Computed values

the gas-phase dissociative ionization e⁻ + AcOH → CH3CO⁺ + OH + 2 e⁻, parent molecule: acetic acid
functional: PBE0-D3(BJ)//ωB97X-D3(BJ)
thermochemical threshold Eth(0 K): 11.65 eV